Simulation summary

Compound; Space group; System; Functional; Result; measured
monoclinic Ni3Fe7 (310); C2/m, monoclinic; -; r²SCAN; surface energy 2.48 J/m²; -
rhombohedral Pb2CaTeO6; R-3, rhombohedral; -; r²SCAN+rVV10; "density 7.95 g/cm³; energy above competing phases 6 meV/atom; cohesive energy 4.59 eV/atom"; Pb2CaTeO6 (monoclinic): density 7.888 g/cm³ (X-ray density)
hexagonal Pb2GaCo3 (30-31); P6/mmm, hexagonal; -; r²SCAN; surface energy 0.63 J/m²; -
trigonal BaGe4O9 (barium tetragermanate); P321, trigonal; Ti_Ge; r²SCAN, against HSE06's band edges; "defect's donor level, below the conduction-band bottom 4.19 eV; defect's acceptor level, above the valence-band top 5.05 eV; defect's deepest level, from the nearer band edge 1.01 eV"; -